{"formula": "Ta4Pt", "sg": "C2/m", "xc": "DFT (r2SCAN)", "mean distance from Ta to its 14 nearest neighbours [Å]": 3.007}
{"formula": "TaNb3Au", "sg": "Cm", "xc": "DFT (r2SCAN)", "mean distance from Ta to its 14 nearest neighbours [Å]": 3.044, "mean distance from Nb to its 14 nearest neighbours [Å]": 3.045}